DFT results

[r²SCAN] one carbon atom introduced into the amorphous Ru37Ta37N26 structure, in one cell, at the most stable site, with nearby atoms Ru 2.08, Ta 2.08, Ru 2.10, Ru 2.11, Ta 2.24, Ta 2.28 Å away (remark: a learned potential made the glass): vibrational frequency of C in the fixed host (lowest of three modes) = 487 cm⁻¹, vibrational frequency of C in the fixed host (middle of three modes) = 595 cm⁻¹, vibrational frequency of C in the fixed host (highest of three modes) = 658 cm⁻¹